{"compound": "CsHI₂Cl₂", "space_group": "C2/m, no. 12", "method": "vdW-DF-cx", "V/N [Å3/atom]": 33.5}
{"compound": "Y2W3O12", "space_group": "C2/c", "method": "r2SCAN+rVV10", "V/N [Å3/atom]": 13.2}
{"compound": "RbF·H₂O", "space_group": "Pnma, no. 62", "method": "r2SCAN", "V/N [Å3/atom]": 13.8}
{"compound": "Ba₃GeO", "space_group": "Pm3̄m, no. 221", "method": "r2SCAN", "V/N [Å3/atom]": 31.1}